{"formula": "the gas-phase dissociative electron attachment e⁻ + AsH2(NHMe) → AsH(NHMe) + H⁻", "xc": "r²SCAN-D4//ωB97X-D3(BJ)", "remark": "not checked against measurements", "thermodynamic threshold energy at 0 K [eV]": 2.11}
{"formula": "gas-phase electron-impact dissociative ionization VH4 + e⁻ → VH3⁺ (rearranged) + H + 2e⁻", "xc": "B2GP-PLYP-D3(BJ)//ωB97X-D3(BJ)", "remark": "not checked against measurements", "thermodynamic threshold energy at 0 K [eV]": 8.33}
{"formula": "e + SiH3(C2H3) → SiH3⁻ + C2H3 (dissociative attachment, gas phase)", "xc": "r²SCAN-D4//ωB97X-D3(BJ)", "remark": "not checked against measurements", "thermodynamic threshold energy at 0 K [eV]": 2.48}
{"formula": "gas-phase dissociative ionization e⁻ + BCl2(OEt) → BCl2⁺ + OEt + 2 e⁻", "xc": "r²SCAN-D4//ωB97X-D3(BJ)", "remark": "not checked against measurements; a structure keeps a stray imaginary mode", "thermodynamic threshold energy at 0 K [eV]": 12.91}
{"formula": "the gas-phase ion-pair formation e⁻ + Hf(NMe2)2(NEtMe) → Hf(NMe2)2⁻ + NEtMe⁺ (rearranged) + e⁻", "xc": "ωB97M-V//ωB97X-D3(BJ)", "remark": "not checked against measurements", "thermodynamic threshold energy at 0 K [eV]": 8.89}
{"formula": "gas-phase dissociative ionization e⁻ + Ta(NEt2) → Ta⁺ + NEt2 + 2 e⁻", "xc": "PBE0-D3(BJ)//ωB97X-D3(BJ)", "remark": "not checked against measurements; an atom's spin-orbit lowering may be too small", "thermodynamic threshold energy at 0 K [eV]": 10.92}
{"formula": "dissociative electron ionisation of an isolated PtCl molecule (products: Pt, Cl⁺, 2 e⁻)", "xc": "PBE0-D3(BJ)//ωB97X-D3(BJ)", "remark": "not checked against measurements; a ground state's spin is unsure", "thermodynamic threshold energy at 0 K [eV]": 16.32}
{"formula": "gas-phase reaction e + BCl2(OH) → OH⁺ + BCl2 + 2e", "xc": "PBE0-D3(BJ)//ωB97X-D3(BJ)", "remark": "not checked against measurements", "thermodynamic threshold energy at 0 K [eV]": 19.08}
{"formula": "electron-induced dipolar dissociation of gaseous C2H5I into I⁻ and C2H5⁺", "case": "parent molecule: iodoethane", "xc": "PBE0-D3(BJ)//ωB97X-D3(BJ)", "remark": "not checked against measurements", "thermodynamic threshold energy at 0 K [eV]": 7.52}
{"formula": "gas-phase dissociative electron attachment e⁻ + SiEtCl → SiEt⁻ + Cl", "xc": "B2GP-PLYP-D3(BJ)//ωB97X-D3(BJ)", "remark": "not checked against measurements", "thermodynamic threshold energy at 0 K [eV]": 3.67}
{"formula": "the gas-phase dissociative ionization e⁻ + MoCl2(CO) → MoCl(CO)⁺ + Cl + 2 e⁻", "xc": "ωB97M-V//ωB97X-D3(BJ)", "remark": "not checked against measurements; a ground state's spin is unsure", "thermodynamic threshold energy at 0 K [eV]": 11.52}
{"formula": "gas-phase ion-pair process e⁻ + MoCl(NH2) → MoCl⁺ + NH2⁻ + e⁻", "xc": "PBE0-D3(BJ)//ωB97X-D3(BJ)", "remark": "not checked against measurements", "thermodynamic threshold energy at 0 K [eV]": 10.91}
{"formula": "CrF(g) + e⁻ → Cr⁻(g) + F(g)", "xc": "PBE0-D3(BJ)//ωB97X-D3(BJ)", "remark": "not checked against measurements", "thermodynamic threshold energy at 0 K [eV]": 4.44}
{"formula": "gas-phase dissociative ionization e⁻ + Si(allyl)(OMe)3 → Si(OMe)3 + allyl⁺ + 2 e⁻", "xc": "PBE0-D3(BJ)//ωB97X-D3(BJ)", "remark": "not checked against measurements", "thermodynamic threshold energy at 0 K [eV]": 11.44}
{"formula": "gas-phase dissociative ionization e⁻ + AlBr3(NCMe) → AlBr3⁺ + MeCN + 2 e⁻", "case": "NCMe: acetonitrile", "xc": "CCSD(T)//ωB97X-D3(BJ)", "remark": "not checked against measurements", "thermodynamic threshold energy at 0 K [eV]": 11.73}
{"formula": "the gas-phase dissociative ionization e⁻ + CHClBr → CClBr + H⁺ + 2 e⁻", "xc": "ωB97M-V//ωB97X-D3(BJ)", "remark": "not checked against measurements", "thermodynamic threshold energy at 0 K [eV]": 17.13}
{"formula": "gas-phase dissociative attachment (e + RuH(PF3) → PF3⁻ + RuH)", "xc": "B2GP-PLYP-D3(BJ)//ωB97X-D3(BJ)", "remark": "not checked against measurements", "thermodynamic threshold energy at 0 K [eV]": 2.58}
{"formula": "gas-phase ion-pair formation e⁻ + Al(MeCp)Me → Al(MeCp)⁺ + CH3⁻ + e⁻", "xc": "CCSD(T)//ωB97X-D3(BJ)", "remark": "not checked against measurements", "thermodynamic threshold energy at 0 K [eV]": 8.46}
{"formula": "gas-phase ion-pair formation e⁻ + AgCl(CNMe) → Ag(CNMe)⁺ + Cl⁻ + e⁻", "case": "CNMe: methyl isocyanide", "xc": "ωB97M-V//ωB97X-D3(BJ)", "remark": "not checked against measurements", "thermodynamic threshold energy at 0 K [eV]": 6.27}
{"formula": "the gas-phase dissociative electron attachment e⁻ + TiF4(NHMe2) → TiF3(NHMe2) + F⁻", "xc": "B2GP-PLYP-D3(BJ)//ωB97X-D3(BJ)", "remark": "not checked against measurements", "thermodynamic threshold energy at 0 K [eV]": 2.06}
{"formula": "dissociative (e,2e) reaction of gas-phase TiCl2(OH)2 leading to neutral TiCl(OH)2 and the Cl⁺ ion", "xc": "PBE0-D3(BJ)//ωB97X-D3(BJ)", "remark": "not checked against measurements", "thermodynamic threshold energy at 0 K [eV]": 16.99}
{"formula": "the gas-phase ion-pair formation e⁻ + MoO(NH2) → MoO⁺ + NH2⁻ + e⁻", "xc": "B2GP-PLYP-D3(BJ)//ωB97X-D3(BJ)", "remark": "not checked against measurements; a ground state's spin is unsure", "thermodynamic threshold energy at 0 K [eV]": 10.81}
{"formula": "the gas-phase dissociative ionization e⁻ + SiF2(OiPr) → SiF2 + OiPr⁺ (rearranged) + 2 e⁻", "xc": "B2GP-PLYP-D3(BJ)//ωB97X-D3(BJ)", "remark": "not checked against measurements", "thermodynamic threshold energy at 0 K [eV]": 8.60}
{"formula": "gas-phase negative ion formation via e⁻ + HfH2Cl → HfH2⁻ + Cl", "xc": "r²SCAN-D4//ωB97X-D3(BJ)", "remark": "not checked against measurements", "thermodynamic threshold energy at 0 K [eV]": 4.92}
{"formula": "the gas-phase dissociative electron attachment e⁻ + AlH2I → AlHI⁻ + H", "xc": "ωB97M-V//ωB97X-D3(BJ)", "remark": "not checked against measurements", "thermodynamic threshold energy at 0 K [eV]": 1.59}
{"formula": "SiHBr2⁺ formation from gas-phase SiHBr2I (e⁻ + SiHBr2I → SiHBr2⁺ + I + 2e⁻)", "xc": "ωB97M-V//ωB97X-D3(BJ)", "remark": "not checked against measurements", "thermodynamic threshold energy at 0 K [eV]": 10.59}
{"formula": "the gas-phase dissociative electron attachment e⁻ + GeCl3(O2CH) → GeCl2(O2CH) + Cl⁻", "xc": "ωB97M-V//ωB97X-D3(BJ)", "remark": "not checked against measurements", "thermodynamic threshold energy at 0 K [eV]": 0.19}
{"formula": "gas-phase dissociative attachment (e + Cu(O2CH)2 → O2CH⁻ + Cu(O2CH))", "xc": "B2GP-PLYP-D3(BJ)//ωB97X-D3(BJ)", "remark": "not checked against measurements", "thermodynamic threshold energy at 0 K [eV]": -0.49}
{"formula": "gas-phase ion-pair formation e⁻ + BH2(NHMe) → BH(NHMe)⁺ + H⁻ + e⁻", "xc": "PBE0-D3(BJ)//ωB97X-D3(BJ)", "remark": "not checked against measurements", "thermodynamic threshold energy at 0 K [eV]": 10.51}
{"formula": "gas-phase dissociative ionization e⁻ + Si(vinyl)2 → Si(vinyl) + C2H3⁺ + 2 e⁻", "xc": "PBE0-D3(BJ)//ωB97X-D3(BJ)", "remark": "not checked against measurements", "thermodynamic threshold energy at 0 K [eV]": 12.20}
{"formula": "gas-phase dissociative electron attachment e⁻ + Ta(OEt)5 → Ta(OEt)4 + OEt⁻", "xc": "B2GP-PLYP-D3(BJ)//ωB97X-D3(BJ)", "remark": "not checked against measurements", "thermodynamic threshold energy at 0 K [eV]": 3.02}
{"formula": "gas-phase dissociative ionization e⁻ + TaCl(NMe2) → Ta(NMe2) + Cl⁺ + 2 e⁻", "xc": "CCSD(T)//ωB97X-D3(BJ)", "remark": "not checked against measurements; a ground state's spin is unsure", "thermodynamic threshold energy at 0 K [eV]": 17.91}